Computed values

crystal & symmetry & method & calculated minimum vertical band gap [eV] \\
\hline
WMoO₆ & P4mm & PBEsol0 & 1.859 \\